First-principles data

C$_{10}$H$_{8}$CoN$_{6}$O$_{4}$S$_{2}$ (P$\bar{1}$)
functional: r²SCAN+rVV10 shifted to the HSE06 gap
589 nm refractive index along an indicatrix axis inclined at 29° to a: 1.97
RI at 589 nm (vibration direction 59° from b): 2.01
n(589 nm) at 38° from c: 2.67

K$_{4}$MnMo$_{4}$O$_{15}$ (P$\bar{3}$)
functional: r²SCAN+U shifted to the HSE06 gap
ordinary index n$_{o}$ at 589 nm (E ⊥ c): 1.98
refractive index along the c axis at 589 nm: 1.92

CsRbHfSe$_{3}$ (C2/c)
functional: r²SCAN+rVV10 shifted to the HSE06 gap
n(589 nm) nearly ⊥ bc: 2.16
n (E ∥ b, λ = 589 nm): 2.37
n(589 nm) at 9° from c: 2.47

Ba$_{2}$MnPtO$_{6}$ (P$\bar{3}$m1)
functional: r²SCAN+U shifted to the HSE06 gap
ordinary index n$_{o}$ at 589 nm (E ⊥ c): 2.18
refractive index along the c axis at 589 nm: 2.50

C$_{16}$H$_{12}$N$_{8}$PdPtS$_{4}$ (C2/m)
functional: r²SCAN+rVV10 shifted to the HSE06 gap
n (E ∥ b, λ = 589 nm): 1.90
589 nm refractive index along an indicatrix axis inclined at 28° to a: 2.33
n(589 nm) at 25° from c: 2.51

Rb3K2CuSb2 (R-3m)
functional: r²SCAN+rVV10 shifted to the HSE06 gap
ordinary index n$_{o}$ at 589 nm (E ⊥ c): 2.84
refractive index along the c axis at 589 nm: 3.67

RbPa(BO$_{3}$)$_{2}$ (C2/c)
functional: r²SCAN shifted to the HSE06 gap
n(589 nm) at 27° from c: 1.67
n (E ∥ b, λ = 589 nm): 1.76
589 nm refractive index along an indicatrix axis inclined at 44° to a: 1.76

YCl4 (C2/m)
functional: r²SCAN+rVV10 shifted to the HSE06 gap
n(589 nm) at 32° from c: 1.61
n (E ∥ b, λ = 589 nm): 1.62
589 nm refractive index along an indicatrix axis inclined at 24° to a: 1.73

C5H3ClN2O2 (P21/c)
functional: r²SCAN+rVV10 shifted to the HSE06 gap
n(589 nm) at 28° from c: 1.61
n (E ∥ b, λ = 589 nm): 1.99
589 nm refractive index along an indicatrix axis inclined at 56° to a: 2.06

bismuth vanadate (BiVO$_{4}$) (C2)
functional: r²SCAN shifted to the HSE06 gap
n (E ∥ b, λ = 589 nm): 2.11
n(589 nm) at 4° from c: 2.13
n(589 nm) nearly ⊥ bc: 2.33
measured: BiVO4 (phase not stated): refractive index 2.45 (at 670 nm, mean index)

GdSc$_{3}$(BO$_{3}$)$_{4}$ (R32)
functional: r²SCAN shifted to the HSE06 gap
ordinary index n$_{o}$ at 589 nm (E ⊥ c): 1.77
refractive index along the c axis at 589 nm: 1.72

Nd2Te4O11 (C2/c)
functional: r²SCAN shifted to the HSE06 gap
n(589 nm) at 46° from c: 1.98
n (E ∥ b, λ = 589 nm): 2.12
589 nm refractive index along an indicatrix axis inclined at 31° to a: 2.23

NaBi2SbO6 (R3)
functional: r²SCAN shifted to the HSE06 gap
ordinary index n$_{o}$ at 589 nm (E ⊥ c): 2.28
refractive index along the c axis at 589 nm: 2.22

Li5AlCl8 (Cmmm, No. 65)
functional: r²SCAN shifted to the HSE06 gap
refractive index n$_{a}$ at 589 nm: 1.72
n (E ∥ b, λ = 589 nm): 1.72
refractive index along the c axis at 589 nm: 1.73

LaSb$_{3}$O$_{9}$ (Cmcm)
functional: r²SCAN shifted to the HSE06 gap
refractive index n$_{a}$ at 589 nm: 1.90
n (E ∥ b, λ = 589 nm): 1.96
refractive index along the c axis at 589 nm: 1.98

Ba$_{2}$BS$_{6}$ (P2$_{1}$/c)
functional: r²SCAN+rVV10 shifted to the HSE06 gap
refractive index at 589 nm nearly normal to the ab plane: 2.27
589 nm refractive index along an indicatrix axis inclined at 8° to a: 2.29
n (E ∥ b, λ = 589 nm): 2.35

YScNpO$_{6}$ (P$\bar{3}$1c)
functional: r²SCAN shifted to the HSE06 gap
ordinary index n$_{o}$ at 589 nm (E ⊥ c): 2.16
refractive index along the c axis at 589 nm: 1.99

CH5PO3N2 (P-1)
functional: r²SCAN+rVV10 shifted to the HSE06 gap
n(589 nm) at 41° from c: 1.54
RI at 589 nm (vibration direction 6° from b): 1.65
589 nm refractive index along an indicatrix axis inclined at 36° to a: 1.80

C5H13Cl3N2Zn (P21)
functional: r²SCAN+rVV10 shifted to the HSE06 gap
n (E ∥ b, λ = 589 nm): 1.62
n(589 nm) at 36° from c: 1.65
589 nm refractive index along an indicatrix axis inclined at 51° to a: 1.66

Rb$_{2}$BaPaS$_{4}$ (P2/m)
functional: r²SCAN+rVV10 shifted to the HSE06 gap
refractive index at 589 nm nearly normal to the ab plane: 2.06
n (E ∥ b, λ = 589 nm): 2.16
589 nm refractive index along an indicatrix axis inclined at 8° to a: 2.30

IrS2 (Pnma)
functional: r²SCAN shifted to the HSE06 gap
refractive index n$_{a}$ at 589 nm: 4.83
n (E ∥ b, λ = 589 nm): 4.35
refractive index along the c axis at 589 nm: 4.15

La$_{4}$Ti$_{5}$O$_{2}$S$_{12}$ (Amm2)
functional: r²SCAN shifted to the HSE06 gap
refractive index n$_{a}$ at 589 nm: 2.85
n (E ∥ b, λ = 589 nm): 2.76
refractive index along the c axis at 589 nm: 2.70

Tl3NbSe2S2 (Fmm2)
functional: r²SCAN+rVV10 shifted to the HSE06 gap
refractive index n$_{a}$ at 589 nm: 3.07
n (E ∥ b, λ = 589 nm): 3.13
refractive index along the c axis at 589 nm: 3.11

CaAgGaF$_{6}$ (P$\bar{3}$1c)
functional: r²SCAN shifted to the HSE06 gap
ordinary index n$_{o}$ at 589 nm (E ⊥ c): 1.50
refractive index along the c axis at 589 nm: 1.48